{"formula": "SbInO3", "sg": "#62", "case": "shear strain of +3.6% between the [010] and [001] directions", "xc": "HSE06", "average nearest-neighbour interatomic distance [angstrom]": 2.052, "minimum distance from Sb to its nearest neighbors [angstrom]": 2.004, "longest center-to-vertex distance in the Sb coordination polyhedron [angstrom]": 2.051}
{"formula": "MnVSe3", "sg": "P21/m", "case": "+2.25% biaxial strain in the (001) plane, other dimensions held", "xc": "r2SCAN+rVV10", "average nearest-neighbour interatomic distance [angstrom]": 2.496, "minimum distance from Mn to its nearest neighbors [angstrom]": 2.480, "longest center-to-vertex distance in the Mn coordination polyhedron [angstrom]": 2.606}
{"formula": "PbZnSeTe", "sg": "#9", "case": "lattice parameters set to CdZnSeTe values", "xc": "GGA-PBEsol", "average nearest-neighbour interatomic distance [angstrom]": 2.577, "⟨d⟩ from the Pb site to its 4 NNs [angstrom]": 3.047}
{"formula": "Zr6Ge2N", "sg": "#162", "case": "(11-20) biaxial strain, ε∥ = +2%, ε⊥ = 0", "xc": "r²SCAN", "average nearest-neighbour interatomic distance [angstrom]": 2.426, "minimum distance from N to its nearest neighbors [angstrom]": 2.362, "longest center-to-vertex distance in the N coordination polyhedron [angstrom]": 2.362}